We ran HSE06 on r²SCAN geometries on an O atom (bonded to 1 Ga and 3 Zn; 2.86 Å from the defect) at an O vacancy holding one H (charge +1; as H on metal; the missing O was bonded to 4 Zn; nearest metals Zn at 1.8 Å, Zn at 1.9 Å, Zn at 2.6 Å, Zn at 2.7 Å and Zn at 3.1 Å) in a-GaZnO (Ga:Zn = 1:5) (remark: such values missed their lab check; a learned potential made the glass) and found that its ¹⁷O NMR quadrupolar coupling parameter C_Q is 3.96 MHz.
We ran DFT (r2SCAN) on F on O's site next to Si on Hf's site in HfO2 [Pca21] (charge +1, at a 3-fold site of O, C1 symmetry, atom: the defect's F, with 2 Hf as neighbours) and found that its highest local vibrational mode (LVM) frequency with only this atom allowed to move is 463 1/cm, its single-atom vibrational frequency along the axis of intermediate stiffness with all other atoms frozen is 310 1/cm and its ν̃_E (softest axis, all other atoms fixed) is 228 1/cm.
When an F atom (bonded to Ta; F-Ta 1.86 Å; one of 2 alike) of intact adsorbed TaF5 on clean NiSi(010) slab (Miller indices referred to the Pnma cell with b shortest) (coverage 0.89 per nm²) is calculated with r²SCAN ΔSCF on r²SCAN+rVV10 geometries (remark: its lab check passed, but had no case like this; the thin slab distorts; the surface is metastable, as it has a lower form; partly dissociated, with a bond stretched by over 18%; at best metastable, as a reacted form is lower), the binding energy of the F 1s photoemission line (zero at the Fermi level, calibrated using one measured line) is 684.90 eV.
When a Hf atom (bonded to 6 O at 1.94 to 2.23 Å; 2.9 Å from the defect's centre; 3.0 Å into the monoclinic HfO2(010) from the electrode's outer plane) at H on O's site (2.0 Å into the monoclinic HfO2(010) from the electrode's outer plane) in a stack of metal-insulator-metal stack of monoclinic (010) HfO₂ with (001) TiN electrodes and an additional oxygen dose of 7.5 × 10¹⁴ atoms/cm² is calculated with PBEsol ΔSCF on r²SCAN geometries (remark: atoms' shifts narrowly missed their lab check; one small model of the interface; includes a wider rearrangement of the stack; atoms move off their sites; the oxide's binding energies are probably too high), the Fermi-referenced Hf 4f binding energy of the solid minus the vacuum-referenced value for HfF₄ gas is -8.94 eV.
We ran HISS on C on Si's site with added H near the interface of nitrided SiO2 on 4H-SiC(11-20) (0.9 Å into the 4H-SiC from interface 1) (remark: one site in one model; the passivant doesn't stay bonded at the defect; not checked against measurements) and found that its passivation reaction energy Er w.r.t. H₂ molecules, with the Fermi energy at the centre of the 4H-SiC band gap (negative values exothermic) is -1.22 eV.
We ran hybrid DFT (HSE06) on an Al vacancy near the interface of Si3N4 on the polar faces of Al0.25Ga0.75N (3.2 Å into the Al0.25Ga0.75N from interface 1, the metal face, (0001), of Al0.25Ga0.75N against Si3N4, at a site bonded to 4 N) (remark: one site in one model; a broken-symmetry spin state) and found that its net spin magnetic moment in charge state +1 is 0.00 μ_B, its shortest N–N internuclear distance across the vacancy with defect charge q = +1 is 3.60 Å and its maximum Hirshfeld spin moment on a single atom (N), charge state +1 is 0.77 μ_B.
When an O atom (bonded to 1 Ga and 3 Zn; 3.06 Å from the defect) at an O vacancy holding one H (charge -1; as H on metal; the missing O was bonded to 4 Zn; nearest metals Zn at 1.8 Å, Zn at 1.8 Å, Zn at 2.0 Å, Zn at 2.2 Å and Ga at 3.1 Å) in a-GaZnO (Ga:Zn = 1:2) is calculated with HSE06 on r²SCAN geometries (remark: such values missed their lab check; a learned potential made the glass; it may ionize in a larger cell; metals trap two of the electrons, and in HSE06 such forms are almost never as stable as charge +1), the ¹⁷O NMR quadrupolar coupling parameter C_Q is -3.36 MHz.
When an ordered monolayer of the alkyne C12H5F17 (R-C≡CH → RCC* + ½ H2, R = 1H,1H,2H,2H-perfluorodecyl) on bare Ru(0001) is calculated with rev-vdW-DF2 (remark: this kind of calculation missed its lab check), the packing density with the lowest energy per molecule among 2.27, 2.65 and 3.17 is 2.65 molecules/nm².
When C on Si's site next to vanadium (V, which isn't a vacancy) on Si's site in 4H-SiC [P63mc] (4H polytype, charge 0, spin 1/2, on the quasi-cubic site of Si and the quasi-cubic site of Si, about C1 symmetry, nucleus: Si with 4 C at 1.86 to 1.89 Å, 3.13 Å from the atom with the most spin) is calculated with PBEsol on HSE06 geometries (remark: rough, as it's sensitive to the k-mesh; the isotropic part lacks core polarization), the ²⁹Si a_iso is -32.1 MHz and the b(²⁹Si) (A∥ = a + 2b) is -1.27 MHz.
When magnesium interstitial in amorphous Ta₇₅Si₂₅ (relaxed from the largest voids, mean over sites) is calculated with DFT (r2SCAN) (remark: this method missed its lab check; a learned potential made the glass; other atoms move most in some hops; single hops understate the barrier to diffusion), the minimum single-hop barrier is 1.04 eV and the saddle-point solution energy of the lowest-barrier hop vs. bulk Mg is 3.52 eV.
When an O atom (bonded to 2 In and 2 Zn; 3.09 Å from the defect) at an O vacancy holding one H (charge -1; as H on metal; the missing O was bonded to 2 In and 2 Zn; nearest metals In at 1.9 Å, Zn at 2.1 Å, Zn at 2.1 Å, In at 2.2 Å and Zn at 3.5 Å) in a-InZnO (In:Zn = 1:2) is calculated with LAK on r²SCAN geometries (remark: such values missed their lab check; a learned potential made the glass; it may ionize in a larger cell; metals trap two of the electrons, and in HSE06 such forms are almost never as stable as charge +1), the ¹⁷O NMR quadrupolar coupling parameter C_Q is -3.56 MHz.
When the cleavage of the Si–O bond by H₃PO₄ in water for the SiF₃-OSi(OH)₃ cluster model of SiO₂ (4 further explicit waters, etchant at 1 mol/L, associative path) is calculated with ωB97M-V/C-PCM//B3LYP-D4 (remark: this method missed its lab check; the change with temperature is unreliable; the vibrations don't confirm a saddle), the log10 of the Eyring rate constant per bond (s⁻¹) at 80 °C and 1 M etchant is 3.1 and the log10 of the Eyring rate constant per bond (s⁻¹) at 160 °C and 1 M etchant is 2.6.
When the reaction AlCl3(g) → AlCl2* + Cl* (dissociative adsorption; AlCl2 goes to the N atom and Cl to the Ga atom) at two top atoms that face each other across a trough (bare Ga and bare N) on clean GaN(10-10) surface (1.32 nm² cell) is calculated with r²SCAN+rVV10 (remark: this method missed its lab check on barriers), the activation energy with respect to the adsorbed reactant is 0.26 eV, the ETS − E(separated reactants) is -3.17 eV and the backward barrier from an intermediate is 0.15 eV.
When Mg on Si's site next to N on O's site in alpha-quartz SiO2 [P3221] (in its lowest form at each charge) is calculated with hybrid DFT (HSE06) (remark: the supercell may bias an open shell's anisotropy; depends on the cell's size; not checked against measurements), the sensitivity of the defect formation energy to biaxial tensile strain in the (001) plane, charge state +1, electron chemical potential at the VBM is -1 meV/%, the strain derivative of the defect formation energy for uniaxial stress along [100] (tensile strain positive), charge state +1, EF at the VBM, minimum over defect orientations is -12 meV/% and the upper limit over orientations of the formation energy vs. tensile strain slope, uniaxial stress along [100], charge +1, Fermi energy at the valence band edge is 9 meV/%.
When the reaction Ge-Ge + CH3OH → Ge-OCH3 + H-Ge of one molecule with one Ge-Ge bond in amorphous GeSe (at one 2.72 Å bond picked as typical, with the attacked Ge bonded to 2 Se and 1 Ge, and the leaving Ge to 2 Se and 2 Ge at angles of 114°, 115° and 127° to the bond, at the transition state) is calculated with r²SCAN+rVV10 (remark: a learned potential made the glass), the imaginary normal-mode frequency with the remainder of the glass matrix immobilized is 822 1/cm, the interatomic distance between the attacked and leaving germanium atoms is 3.21 Å, the r(Ge_attacked–O_molecule) is 2.00 Å, the internuclear distance r from the transferred H to the O of the attacking molecule is 1.32 Å and the distance of the transferred hydrogen atom from the leaving germanium atom is 1.72 Å.
When Ge–Ge scission by HF in aqueous media (germanium modeled as the Ge(OH)₂F–GeH₃ cluster) (3 further explicit waters, etchant at 1 mol/L, associative path) is calculated with ωB97M-V/SMD//B3LYP-D4 (remark: this method missed its lab check; the change with temperature is unreliable; ωB97M-V's barriers for Ge and SiGe are far above those from measured etch rates), the Gibbs free energy of activation ΔG‡ at 80 °C for the greatest climb from the reactants or any previously reached minimum is 185.4 kJ mol⁻¹ and the log10 of the Eyring rate constant per bond (s⁻¹) at 80 °C and 1 M etchant is -14.6.